Relaxed structures from a DFT study of Si on B's site next to Si on B's site in BN (F-43m)

They can include metastable forms and reference structures, such as a clean host or a free molecule. Learned potentials proposed many of the starting structures, and made any amorphous part.

A periodic cell (B126N128Si2, charge +2), relaxed in r2SCAN:
256
Lattice="-7.2192 7.2192 7.2192 7.2192 -7.2192 7.2192 7.2192 7.2192 -7.2192" pbc="T T T"
N 6.299 6.3 -4.544
B 9.032 5.365 -3.657
B 7.182 7.184 -3.689
B 5.364 9.033 -3.657
B 3.607 3.608 -3.604
B 5.399 5.4 -3.616
N 8.051 6.246 -2.779
N 6.245 8.052 -2.779
N 4.507 2.703 -2.705
N 8.119 2.705 -2.706
N 6.3 4.495 -2.708
N 9.929 4.505 -2.709
N 4.494 6.301 -2.708
N 4.503 9.93 -2.709
B 5.402 3.595 -1.802
B 9.023 3.595 -1.805
B 3.594 5.403 -1.802
B 7.177 5.365 -1.801
B 5.364 7.178 -1.801
B 3.594 9.024 -1.805
N 8.12 0.902 -0.903
N 11.73 0.903 -0.904
N 2.704 2.706 -0.903
N 6.314 2.704 -0.902
N 9.925 2.706 -0.903
N 4.506 4.507 -0.901
N 8.118 4.506 -0.9
N 2.702 6.316 -0.902
N 6.307 6.309 -0.899
N 4.505 8.119 -0.9
N 2.704 9.926 -0.903
N 0.902 11.731 -0.904
B 7.221 0.003 -0.001
B 10.825 0.004 -0.004
B 1.803 1.804 -0.007
B 5.415 1.801 -0.004
B 9.019 1.802 -0.001
B 12.632 1.804 -0.007
B 3.605 3.606 -0.003
B 7.21 3.596 0.007
B 10.83 3.597 0.001
B 1.8 5.416 -0.004
B 5.397 5.398 0.012
B 9.021 5.364 0.046
B 0.001 7.223 -0.001
B 3.595 7.211 0.007
B 1.801 9.021 -0.001
B 5.362 9.022 0.046
B 0.002 10.827 -0.004
B 3.595 10.832 0.001
B 1.803 12.633 -0.007
B 7.175 7.176 0.073
N 4.512 -0.901 0.9
N 8.122 -0.9 0.904
N 2.708 0.902 0.897
N 6.32 0.901 0.898
N 9.92 0.904 0.898
N 13.533 0.903 0.897
N 0.9 2.709 0.897
N 4.515 2.706 0.896
N 8.118 2.704 0.904
N 11.728 2.706 0.9
N 2.705 4.516 0.896
N 6.312 4.507 0.906
N 9.926 4.494 0.92
N 0.9 6.322 0.898
N 4.506 6.314 0.906
N 8.118 6.301 0.921
N -0.901 8.124 0.904
N 2.703 8.119 0.904
N 6.299 8.119 0.921
N 0.903 9.922 0.898
N 4.493 9.927 0.92
N 2.705 11.73 0.9
N 0.902 13.534 0.897
B 7.223 -1.793 1.816
B 10.828 -1.8 1.806
B 1.809 -0.006 1.783
B 5.427 0 1.794
B 9.022 0.003 1.805
B 12.619 -0.002 1.782
B -0.007 1.81 1.783
B 3.622 1.807 1.782
B 7.219 1.802 1.805
B 10.814 1.805 1.794
B 1.806 3.623 1.782
B 5.413 3.605 1.806
B 9.018 3.597 1.816
B -0.002 5.428 1.794
B 3.604 5.414 1.806
B 7.21 5.398 1.825
B -1.794 7.224 1.816
B 1.801 7.22 1.805
B 5.397 7.211 1.825
B 0.002 9.023 1.805
B 3.596 9.019 1.816
B -1.802 10.829 1.806
B 1.804 10.815 1.794
B -0.003 12.62 1.782
N 4.512 -2.709 2.708
N 8.123 -2.702 2.714
N 2.71 -0.907 2.699
N 6.32 -0.899 2.71
N 9.923 -0.902 2.707
N 0.901 0.902 2.695
N 4.529 0.902 2.69
N 8.12 0.902 2.708
N 11.712 0.903 2.69
N -0.908 2.711 2.699
N 2.722 2.724 2.675
N 6.317 2.706 2.708
N 9.921 2.704 2.71
N 0.901 4.53 2.69
N 4.513 4.514 2.707
N 8.118 4.507 2.714
N -0.901 6.321 2.71
N 2.705 6.319 2.708
N 6.313 6.314 2.713
N -2.703 8.124 2.714
N 0.901 8.122 2.708
N 4.505 8.119 2.714
N -0.903 9.924 2.707
N 2.703 9.922 2.71
N 0.901 11.713 2.69
B 1.839 1.84 3.531
B 7.222 -3.609 3.614
B 5.426 -1.811 3.605
B 9.022 -1.803 3.615
B 3.657 -0.009 3.563
B 7.222 0.001 3.612
B 10.813 -0.002 3.606
B 5.428 1.807 3.606
B 9.019 1.803 3.612
B 3.623 3.624 3.603
B 7.218 3.607 3.615
B 10.815 3.616 3.605
B -0.01 3.659 3.562
B -1.812 5.427 3.605
B 1.806 5.429 3.606
B 5.414 5.416 3.615
B 9.018 5.414 3.614
B -3.61 7.223 3.614
B 0 7.223 3.612
B 3.606 7.22 3.615
B 7.216 7.217 3.616
B -1.804 9.023 3.615
B 1.802 9.02 3.612
B 5.413 9.02 3.614
B -0.004 10.814 3.606
B 3.615 10.816 3.605
N 2.776 0.972 4.44
N 0.971 2.778 4.44
N 8.121 -4.513 4.512
N 6.319 -2.71 4.511
N 9.921 -2.71 4.515
N 4.518 -0.906 4.51
N 8.121 -0.901 4.514
N 6.318 0.903 4.513
N 9.923 0.901 4.513
N 4.528 2.723 4.511
N 8.12 2.706 4.514
N -0.907 4.519 4.51
N 2.721 4.529 4.511
N 6.319 4.515 4.515
N 9.921 4.514 4.511
N -2.711 6.321 4.511
N 0.902 6.319 4.513
N 4.514 6.32 4.515
N -0.903 8.122 4.514
N 2.705 8.121 4.514
N 4.513 9.922 4.511
B 5.427 -3.623 5.412
B 9.02 -3.612 5.415
B 3.66 -1.856 5.412
B 7.221 -1.806 5.413
Si 1.849 -0.046 5.404
B 5.427 0 5.414
B 9.019 -0.001 5.416
B 3.658 1.846 5.418
B 7.221 1.806 5.416
Si -0.047 1.851 5.404
B 5.427 3.621 5.417
B 9.019 3.61 5.413
B -1.857 3.661 5.412
B 1.844 3.659 5.418
B -3.624 5.428 5.412
B -0.001 5.429 5.414
B 3.62 5.428 5.417
B 7.22 5.417 5.415
B -1.807 7.223 5.413
B 1.804 7.223 5.416
B 5.415 7.221 5.415
B -3.613 9.022 5.415
B -0.002 9.021 5.416
B 3.609 9.021 5.413
N 6.32 -4.517 6.315
N 4.531 -2.727 6.317
N 8.119 -2.707 6.316
N 6.317 -0.902 6.316
N 4.517 0.905 6.319
N 8.12 0.902 6.316
N 2.714 2.715 6.32
N 6.319 2.708 6.317
N -2.728 4.532 6.317
N 0.903 4.518 6.319
N 4.516 4.517 6.319
N -4.518 6.321 6.315
N -0.903 6.318 6.316
N 2.707 6.32 6.317
N 6.317 6.318 6.317
N -2.708 8.12 6.316
N 2.792 -0.988 6.395
N 0.901 0.902 6.439
N -0.99 2.793 6.395
B 7.218 -3.609 7.213
B 5.426 -1.808 7.22
B 5.426 1.812 7.226
B 3.625 3.626 7.231
B -1.809 5.427 7.22
B 1.811 5.427 7.226
B 5.416 5.417 7.216
B -3.61 7.22 7.213
B 3.659 0.002 7.265
B 1.846 1.848 7.292
B 0.001 3.66 7.265
N 6.317 -2.706 8.119
N 4.529 -0.903 8.139
N 2.722 0.905 8.14
N 0.904 2.723 8.14
N 4.516 2.71 8.126
N -0.904 4.53 8.139
N 2.709 4.517 8.126
N 6.317 4.508 8.115
N 4.506 6.318 8.115
B 5.405 -3.602 9.013
B 3.61 -1.806 9.035
B 1.806 -0.002 9.045
B -0.004 1.807 9.045
B 3.624 1.813 9.044
B -1.808 3.611 9.035
B 1.812 3.626 9.044
B -3.603 5.407 9.013
N 4.509 -2.706 9.927
N 2.706 -0.903 9.93
N 0.901 0.902 9.929
N -0.904 2.707 9.93
N 2.709 2.71 9.932
N 4.508 4.509 9.926
B 1.805 1.806 10.835
N 0.901 -0.901 11.732
N -0.903 0.902 11.732
N 2.705 0.903 11.732
B 1.801 0.002 12.633
B 0.001 1.802 12.633
N 0.901 0.902 13.535
B -0.001 0 14.431

A periodic cell (B126N128Si2, charge +1, net moment 1 μB), relaxed in r2SCAN:
256
Lattice="-7.2192 7.2192 7.2192 7.2192 -7.2192 7.2192 7.2192 7.2192 -7.2192" pbc="T T T"
N 4.51 4.511 -4.511
N 8.122 4.488 -4.486
N 6.313 6.314 -4.505
N 4.486 8.123 -4.486
B 7.219 3.595 -3.596
B 10.826 3.607 -3.607
B 5.409 5.41 -3.601
B 9.028 5.4 -3.586
B 3.594 7.22 -3.596
B 7.215 7.216 -3.593
B 5.398 9.029 -3.586
B 3.606 10.827 -3.607
N 8.119 2.7 -2.7
N 6.315 4.509 -2.703
N 9.926 4.505 -2.697
N 4.508 6.316 -2.703
N 8.12 6.313 -2.7
N 2.699 8.121 -2.7
N 6.312 8.121 -2.7
N 4.504 9.927 -2.697
B 7.22 1.801 -1.801
B 10.819 1.809 -1.809
B 5.419 3.61 -1.803
B 9.021 3.605 -1.799
B 3.609 5.42 -1.803
B 7.217 5.412 -1.799
B 1.8 7.221 -1.801
B 5.411 7.218 -1.799
B 3.604 9.022 -1.799
B 1.808 10.82 -1.809
N 8.12 0.902 -0.899
N 11.722 0.907 -0.904
N 6.316 2.706 -0.901
N 9.922 2.707 -0.9
N 2.75 2.751 -0.942
N 4.519 4.52 -0.9
N 8.119 4.511 -0.901
N 2.704 6.317 -0.901
N 6.317 6.318 -0.9
N 0.901 8.122 -0.899
N 4.509 8.12 -0.901
N 2.706 9.923 -0.9
N 0.905 11.723 -0.904
B 7.221 0 0.001
B 10.818 0.001 0.002
B 5.422 1.804 0.002
B 9.02 1.805 0.001
B 12.58 1.842 0.004
B 3.633 3.634 0.004
B 7.219 3.609 0.001
B 10.814 3.621 0.001
B 1.803 5.424 0.002
B 5.419 5.42 0.001
B 9.02 5.416 -0.001
B -0.001 7.222 0.001
B 3.607 7.22 0.001
B 1.804 9.021 0.001
B 5.415 9.021 -0.001
B 0 10.82 0.002
B 3.62 10.815 0.001
B 1.84 12.581 0.004
Si 0.059 0.06 0.056
Si 1.744 1.745 0.056
N 8.121 -0.9 0.901
N 11.722 -0.904 0.908
N 6.318 0.901 0.905
N 9.923 0.904 0.905
N 4.519 2.708 0.908
N 8.12 2.705 0.901
N 11.707 2.729 0.907
N 2.707 4.52 0.908
N 6.317 4.512 0.902
N 9.919 4.516 0.9
N 0.9 6.319 0.905
N 4.511 6.318 0.902
N 8.119 6.317 0.9
N -0.901 8.122 0.901
N 2.704 8.121 0.901
N 6.316 8.121 0.9
N 0.903 9.924 0.905
N 4.515 9.921 0.9
N -0.905 11.723 0.908
N 2.728 11.708 0.907
N 2.819 0.822 0.986
N 13.422 0.983 0.986
N 0.821 2.82 0.986
N 0.982 13.423 0.986
B 10.82 -1.808 1.808
B 5.428 -0.005 1.813
B 9.02 0.001 1.806
B 12.58 0 1.846
B 3.661 1.804 1.846
B 7.22 1.804 1.806
B 10.813 1.809 1.813
B 5.421 3.613 1.808
B 9.02 3.607 1.8
B 1.803 3.662 1.846
B -0.006 5.429 1.813
B 3.612 5.422 1.808
B 7.219 5.411 1.798
B 1.803 7.222 1.806
B 5.41 7.22 1.798
B 0 9.022 1.806
B 3.606 9.021 1.8
B -1.809 10.821 1.808
B 1.808 10.814 1.813
B -0.001 12.581 1.846
B 1.841 -0.037 1.867
B -0.038 1.842 1.867
N 2.727 -0.924 2.747
N 6.321 -0.903 2.71
N 9.921 -0.9 2.708
N 0.901 0.902 2.724
N 4.535 0.901 2.733
N 8.12 0.902 2.708
N -0.925 2.728 2.747
N 2.709 2.71 2.714
N 6.319 2.705 2.708
N 9.92 2.708 2.71
N 0.899 4.536 2.733
N 4.512 4.513 2.708
N 8.121 4.503 2.696
N -0.904 6.322 2.71
N 2.704 6.321 2.708
N 6.312 6.313 2.698
N 0.901 8.122 2.708
N 4.502 8.122 2.696
N -0.902 9.923 2.708
N 2.707 9.922 2.71
B 5.416 -1.803 3.612
B 9.02 -1.797 3.603
B 3.623 -0.005 3.633
B 7.221 0.002 3.612
B 1.806 1.808 3.626
B 5.427 1.804 3.624
B 9.02 1.803 3.612
B -0.006 3.624 3.633
B 3.613 3.614 3.618
B 7.221 3.602 3.603
B -1.805 5.417 3.612
B 1.803 5.428 3.624
B 5.412 5.413 3.604
B 9.026 5.396 3.585
B 0 7.222 3.612
B 3.601 7.222 3.603
B 7.212 7.213 3.582
B -1.798 9.021 3.603
B 1.802 9.021 3.612
B 5.394 9.027 3.585
N 6.315 -2.703 4.509
N 9.925 -2.697 4.503
N 4.518 -0.903 4.522
N 8.119 -0.9 4.512
N 2.71 0.903 4.519
N 6.323 0.903 4.52
N 0.901 2.711 4.519
N 4.514 2.708 4.516
N 8.121 2.705 4.512
N -0.904 4.519 4.522
N 2.707 4.515 4.517
N 6.316 4.502 4.503
N 9.926 4.508 4.509
N -2.704 6.316 4.509
N 0.902 6.324 4.52
N 4.501 6.317 4.503
N 8.123 6.288 4.472
N -0.902 8.121 4.512
N 2.704 8.123 4.512
N 6.287 8.125 4.472
N -2.698 9.926 4.503
N 4.507 9.927 4.509
B 5.404 -3.601 5.407
B 9.02 -3.58 5.387
B 3.608 -1.805 5.419
B 7.214 -1.796 5.41
B 1.804 0 5.42
B 5.417 0.002 5.42
B -0.001 1.805 5.42
B 3.61 1.806 5.42
B 7.221 1.803 5.418
B -1.806 3.609 5.419
B 1.804 3.611 5.42
B 5.413 3.604 5.416
B -3.602 5.405 5.407
B 0.001 5.418 5.42
B 3.603 5.414 5.416
B 7.221 5.385 5.387
B -1.797 7.215 5.41
B 1.802 7.223 5.418
B 5.384 7.222 5.387
B -3.582 9.021 5.387
N 6.313 -4.509 6.312
N 4.508 -2.704 6.317
N 8.116 -2.699 6.315
N 2.705 -0.902 6.318
N 6.315 -0.899 6.319
N 0.901 0.902 6.318
N 4.512 0.904 6.319
N -0.903 2.706 6.318
N 2.705 2.706 6.319
N 6.317 2.707 6.319
N -2.705 4.509 6.317
N 0.903 4.513 6.319
N 4.503 4.504 6.319
N -4.511 6.314 6.312
N -0.9 6.316 6.319
N 2.706 6.318 6.319
N 6.272 6.273 6.277
N -2.7 8.117 6.315
B 7.181 -3.557 7.223
B 5.401 -1.791 7.22
B -0.001 0.001 7.219
B 3.607 0.003 7.219
B 1.803 1.804 7.219
B 5.414 1.804 7.22
B 0.002 3.608 7.219
B 3.603 3.604 7.22
B -1.792 5.403 7.22
B 1.803 5.415 7.22
B 5.389 5.39 7.223
B -3.558 7.182 7.223
N 6.293 -2.684 8.126
N 4.507 -0.897 8.119
N 2.706 0.903 8.119
N 0.902 2.707 8.119
N 4.511 2.706 8.121
N -0.898 4.508 8.119
N 2.705 4.512 8.121
N -2.685 6.295 8.126
B 5.397 -3.593 9.035
B 3.606 -1.802 9.019
B 1.805 -0.001 9.016
B 5.416 0.003 9.019
B -0.003 1.806 9.016
B 3.611 1.804 9.017
B -1.803 3.607 9.019
B 1.803 3.613 9.017
B -3.595 5.398 9.035
B 0.002 5.417 9.019
N 4.505 -2.701 9.93
N 2.709 -0.905 9.916
N 0.901 0.902 9.918
N 4.52 0.902 9.916
N -0.907 2.71 9.916
N 2.709 2.711 9.917
N -2.703 4.506 9.93
N 0.901 4.521 9.916
B 3.627 -0.003 10.805
B 1.81 1.811 10.801
B -0.004 3.628 10.804
B 3.61 3.611 10.823
N 2.734 0.899 11.691
N 0.898 2.736 11.691
B 1.838 -0.035 12.521
B -0.036 1.84 12.521
N 0.901 0.902 13.264

A periodic cell (B126N128Si2), relaxed in r2SCAN:
256
Lattice="-7.2192 7.2192 7.2192 7.2192 -7.2192 7.2192 7.2192 7.2192 -7.2192" pbc="T T T"
N 8.123 4.48 -4.479
N 6.312 6.313 -4.505
N 4.479 8.124 -4.479
B 7.22 3.595 -3.593
B 10.829 3.606 -3.605
B 5.411 5.412 -3.604
B 9.031 5.402 -3.59
B 3.594 7.221 -3.593
B 7.218 7.219 -3.597
B 5.4 9.032 -3.59
B 3.605 10.83 -3.605
N 8.12 2.698 -2.697
N 6.315 4.508 -2.702
N 9.928 4.503 -2.696
N 4.507 6.316 -2.702
N 8.121 6.312 -2.7
N 2.696 8.121 -2.697
N 6.311 8.122 -2.7
N 4.502 9.929 -2.696
B 7.219 1.801 -1.8
B 10.822 1.806 -1.807
B 5.415 3.61 -1.804
B 9.023 3.605 -1.798
B 3.608 5.416 -1.804
B 7.218 5.412 -1.802
B 1.8 7.22 -1.8
B 5.411 7.219 -1.802
B 3.603 9.024 -1.799
N 8.12 0.902 -0.898
N 11.719 0.906 -0.905
N 2.73 2.731 -0.926
N 6.317 2.706 -0.901
N 9.922 2.707 -0.9
N 4.515 4.516 -0.9
N 8.119 4.51 -0.901
N 2.705 6.318 -0.901
N 6.316 6.317 -0.902
N 0.901 8.122 -0.898
N 4.509 8.12 -0.901
N 2.706 9.923 -0.9
N 0.905 11.72 -0.905
B 7.22 0.001 0.002
B 10.821 0 0.002
B 5.419 1.805 0.002
B 9.021 1.804 0.002
B 12.578 1.833 0.011
B 3.617 3.618 0.002
B 7.218 3.608 -0.001
B 10.815 3.621 0.003
B 1.803 5.421 0.002
B 5.415 5.416 -0.002
B 9.02 5.416 -0.001
B -0.001 7.221 0.002
B 3.607 7.219 -0.001
B 1.803 9.022 0.002
B 5.415 9.021 -0.001
B -0.001 10.823 0.002
B 3.619 10.817 0.003
B 1.832 12.579 0.011
Si 0.131 0.132 0.098
Si 1.671 1.673 0.098
N 8.121 -0.899 0.901
N 11.718 -0.906 0.908
N 6.319 0.901 0.906
N 9.922 0.904 0.906
N 4.523 2.711 0.908
N 8.12 2.704 0.901
N 11.702 2.733 0.909
N 2.709 4.524 0.908
N 6.317 4.511 0.9
N 9.918 4.517 0.9
N 0.9 6.32 0.906
N 4.51 6.318 0.9
N 8.119 6.317 0.898
N -0.901 8.122 0.901
N 2.703 8.121 0.901
N 6.316 8.12 0.898
N 0.903 9.923 0.906
N 4.516 9.919 0.9
N -0.907 11.719 0.908
N 2.732 11.704 0.909
N 2.861 0.829 0.993
N 13.38 0.976 0.993
N 0.827 2.862 0.993
N 0.975 13.381 0.993
B 3.622 -1.819 1.819
B 1.823 -0.02 1.831
B 5.428 -0.006 1.815
B 9.021 0.001 1.806
B 12.573 0.005 1.842
B -0.021 1.824 1.831
B 3.668 1.8 1.842
B 7.219 1.804 1.806
B 10.813 1.811 1.815
B -1.82 3.624 1.819
B 5.419 3.612 1.806
B 9.019 3.606 1.8
B 1.799 3.669 1.843
B -0.007 5.429 1.815
B 3.611 5.42 1.806
B 7.217 5.41 1.796
B 1.803 7.221 1.806
B 5.409 7.218 1.796
B 0 9.023 1.806
B 3.605 9.02 1.8
B 1.81 10.814 1.815
B 0.004 12.574 1.842
N 11.729 -2.708 2.708
N 2.727 -0.924 2.745
N 6.323 -0.905 2.711
N 9.921 -0.901 2.709
N 0.901 0.902 2.733
N 4.543 0.9 2.74
N 8.12 0.902 2.709
N -0.925 2.729 2.745
N 2.71 2.711 2.715
N 6.32 2.706 2.709
N 9.918 2.71 2.711
N 0.899 4.544 2.74
N 4.512 4.513 2.708
N 8.119 4.501 2.693
N -0.906 6.324 2.711
N 2.705 6.321 2.709
N 6.31 6.311 2.693
N 0.901 8.122 2.709
N 4.5 8.121 2.693
N -0.902 9.922 2.709
N 2.708 9.919 2.711
B 5.417 -1.806 3.614
B 9.022 -1.8 3.605
B 3.621 -0.008 3.629
B 7.222 0 3.613
B 1.804 1.805 3.622
B 5.428 1.803 3.626
B 9.019 1.805 3.613
B -0.009 3.622 3.629
B 3.61 3.612 3.615
B 7.219 3.604 3.605
B -1.807 5.418 3.614
B 1.801 5.429 3.626
B 5.411 5.412 3.605
B 9.022 5.394 3.583
B -0.001 7.223 3.613
B 3.603 7.22 3.605
B 7.209 7.21 3.58
B -1.801 9.023 3.605
B 1.803 9.02 3.613
B 5.393 9.023 3.583
N 6.317 -2.705 4.51
N 9.926 -2.7 4.505
N 4.52 -0.905 4.524
N 8.121 -0.901 4.513
N 2.711 0.902 4.519
N 6.325 0.903 4.522
N 0.901 2.712 4.519
N 4.514 2.708 4.517
N 8.12 2.705 4.513
N -0.906 4.521 4.524
N 2.707 4.516 4.517
N 6.315 4.505 4.505
N 9.924 4.509 4.51
N -2.706 6.318 4.51
N 0.901 6.326 4.522
N 4.504 6.316 4.505
N 8.122 6.279 4.458
N -0.902 8.122 4.513
N 2.704 8.121 4.513
N 6.278 8.123 4.458
N -2.701 9.927 4.505
N 4.508 9.925 4.51
B 5.412 -3.608 5.412
B 9.021 -3.595 5.397
B 3.611 -1.807 5.42
B 7.217 -1.799 5.412
B 1.805 -0.001 5.417
B 5.418 0 5.421
B -0.002 1.806 5.417
B 3.611 1.805 5.417
B 7.221 1.804 5.419
B -1.808 3.612 5.42
B 1.804 3.612 5.417
B 5.413 3.608 5.416
B 9.024 3.604 5.412
B -3.609 5.413 5.412
B -0.001 5.419 5.421
B 3.607 5.414 5.416
B 7.22 5.399 5.397
B -1.8 7.218 5.412
B 1.802 7.223 5.419
B 5.398 7.221 5.397
B -3.596 9.022 5.397
N 6.319 -4.515 6.316
N 4.509 -2.706 6.319
N 8.117 -2.696 6.314
N 2.706 -0.903 6.318
N 6.316 -0.899 6.32
N 0.901 0.902 6.317
N 4.513 0.904 6.318
N -0.904 2.707 6.318
N 2.706 2.707 6.318
N 6.317 2.706 6.318
N -2.707 4.51 6.319
N 0.902 4.514 6.318
N 4.507 4.508 6.319
N -4.516 6.32 6.316
N -0.9 6.317 6.32
N 2.705 6.318 6.318
N 6.292 6.293 6.293
N -2.698 8.118 6.314
B 7.19 -3.555 7.231
B 5.402 -1.793 7.222
B -0.001 0 7.217
B 3.607 0.003 7.218
B 1.804 1.805 7.217
B 5.415 1.805 7.219
B 0.002 3.608 7.218
B 3.607 3.608 7.218
B -1.794 5.403 7.222
B 1.803 5.416 7.219
B 5.405 5.406 7.221
B -3.557 7.191 7.231
N 6.29 -2.68 8.128
N 4.506 -0.895 8.119
N 2.706 0.904 8.117
N 0.903 2.707 8.117
N 4.511 2.706 8.119
N -0.896 4.507 8.119
N 2.705 4.513 8.119
N -2.681 6.291 8.128
B 3.605 -1.801 9.02
B 1.805 -0.001 9.015
B 5.416 0.004 9.019
B -0.002 1.806 9.015
B 3.612 1.806 9.015
B -1.803 3.606 9.02
B 1.805 3.614 9.015
B 5.41 3.604 9.025
B 0.003 5.418 9.019
B 3.603 5.412 9.025
N 4.503 -2.699 9.932
N 2.709 -0.905 9.913
N 0.901 0.902 9.914
N 4.522 0.903 9.912
N -0.907 2.71 9.913
N 2.711 2.713 9.912
N -2.701 4.504 9.932
N 0.902 4.523 9.912
B 3.629 0 10.803
B 1.812 1.813 10.799
B -0.001 3.63 10.803
B 3.61 3.612 10.824
N 2.744 0.901 11.677
N 0.899 2.745 11.678
B 1.828 -0.024 12.498
B -0.025 1.829 12.498
N 0.901 0.902 13.173
